Calculated properties

Compound & Symmetry & Case & Method & Result \\
\hline
NiPdZn10 & Imm2 & - & LDA & density of states N(E) averaged over approximately E_F ± 0.4 eV 0.283 states/eV per atom \\
Mn3TeO8 & P2 & neutral Mn vacancy (site 3 of 3), 24-atom cell & PBEsol & density of states N(E) averaged over approximately E_F ± 0.4 eV 0.249 states/eV per atom; spin polarization around the Fermi energy 41.79 %; cell spin magnetic moment 14.9 μ_B; maximum local spin moment 2.574 μ_B \\
HfNb2Ti3C6 & C2/m & neutral C vacancy (site 2 of 2), 36-atom cell & HSE06 & density of states N(E) averaged over approximately E_F ± 0.4 eV 0.201 states/eV per atom \\
ZrNi2Si2 & Fmmm & - & PBEsol & density of states N(E) averaged over approximately E_F ± 0.4 eV 0.607 states/eV per atom \\
CuAl2-type Ta2Ni & - & Li_Ni, 1-in-8 replacement & r2SCAN+rVV10 & density of states N(E) averaged over approximately E_F ± 0.4 eV 0.880 states/eV per atom \\
Y2Pt6P & C2/m & Pt_i⁰, 36-atom host supercell & HSE06 & density of states N(E) averaged over approximately E_F ± 0.4 eV 0.297 states/eV per atom \\
ordered InAs0.25Sb0.75 & P-1 & P_As, 1-in-4 replacement & r2SCAN & density of states N(E) averaged over approximately E_F ± 0.4 eV 0.517 states/eV per atom \\
RuWNiCuAl4 & Fmm2 & - & r2SCAN-L & density of states N(E) averaged over approximately E_F ± 0.4 eV 0.353 states/eV per atom \\